1. W2S3Te, Bi substituting for W (next to 5 S and 1 Te) in a sheet, 1 in 12: HISS (remark: doubtful) ionization potential 6.06 eV
2. TiZr$_3$S$_8$, neutral S vacancy (next to 1 Ti and 2 Zr) in a sheet, 36 atoms per supercell: r2SCAN meta-GGA ionization potential 5.54 eV
3. Cs$_5$F$_4$Cl [C2/m], (110) slab, thickness t = 8.1 Å: DFT (PBEsol) ionization potential 5.20 eV
4. Al$_2$CuSe$_3$I [Cm], (010) slab, thickness t = 3.9 Å: HSE06 hybrid DFT ionization potential 5.93 eV
5. MoW$_2$S$_4$Te$_2$, neutral Mo antisite on the Te site (next to 1 Mo and 2 W) in a sheet, 27 atoms per supercell: DFT (PBEsol) (remark: doubtful) ionization potential 3.93 eV
6. Pb$_2$SSe [I4$_1$/amd], (101) slab, thickness t = 10.7 Å: r2SCAN+rVV10 ionization potential 4.66 eV
7. Zn$_2$MgSrF$_8$ [Cmmm], (010) slab, thickness t = 10.6 Å: DFT (PBEsol) ionization potential 7.43 eV
8. Ag$_2$NaCl$_3$ [I4/mmm], (100) slab, thickness t = 7.8 Å: DFT (PBEsol) ionization potential 5.28 eV
9. alpha-PbO2-type MgF$_2$, (010) slab, thickness t = 8.3 Å: DFT (PBEsol) ionization potential 8.61 eV
10. CuSrAs, (11$\bar{2}$0)-oriented slab, film thickness ~8 Å, plane indexed on the ordered lattice, Sb replacing the outermost As atoms: HISS ionization potential 3.43 eV
11. Zn$_2$MnN$_3$ [Cmc2$_1$], (100) slab, thickness t = 4.7 Å: r2SCAN+rVV10 (remark: not the ground state) ionization potential 4.45 eV
12. AlBiO$_3$, (001)-oriented slab, ~10 Å thick, indexed on the ordered crystal's axes: r2SCAN meta-GGA ionization potential 6.01 eV
13. GaInAgLa [F$\bar{4}$3m], (110) slab, thickness t = 5.0 Å: HSE06 hybrid DFT ionization potential 3.52 eV
14. Co$_2$RhRb$_2$S$_4$ [Fmmm], (110) slab, thickness t = 9.8 Å: r2SCAN meta-GGA ionization potential 3.82 eV
15. CdNa$_2$SiSe$_4$ [I$\bar{4}$], (100) slab, thickness t = 13.4 Å: DFT (PBEsol) ionization potential 5.64 eV
16. CuMgAs, (11$\bar{2}$0)-oriented slab, ~8 Å thick, indexed on the ordered crystal's axes: HSE06 hybrid DFT (remark: doubtful: this k-mesh is coarse for a metal) ionization potential 4.62 eV
17. AuAgCs$_2$Cl$_2$Br$_4$ [I4/mmm], (100) slab, thickness t = 7.5 Å: HSEsol ionization potential 7.08 eV
18. Te$_2$As$_2$Se, two-dimensional (2D) nanosheet: r2SCAN+D3(BJ) ionization potential 5.05 eV
19. Al$_4$GaN$_5$ [I4/m], (110) slab, thickness t = 4.6 Å: r2SCAN+D4 ionization potential 5.33 eV
20. NaCaP [F-43m], (110) surface, 4.7 Å film: DFT (PBEsol) ionization potential 3.63 eV
21. TlHgRbCl$_6$ [P312], (11$\bar{2}$0) slab, thickness t = 3.4 Å: HSE06 hybrid DFT ionization potential 8.14 eV
22. PdLiRbF$_6$ [P312], (11$\bar{2}$0) slab, thickness t = 5.2 Å: BEEF-vdW ionization potential 7.97 eV
23. CaRbCO$_3$F [P$\bar{6}$m2], (11$\bar{2}$0) slab, thickness t = 12.8 Å: HSE12 ionization potential 7.04 eV
24. GaNbO4 [Pnc2], (010) surface, 4.7 Å film: optPBE-vdW ionization potential 8.81 eV